First-principles data

DFT-r2SCAN predicts that Nd3AgGeSe7 [P6_3] has a volume per atom of 25.4 Å3/atom.
DD-RSH-CAM with spin-orbit coupling predicts that cubic BAs has a theoretical Eg^dir − Eg (DD-RSH-CAM) of 2.22 eV.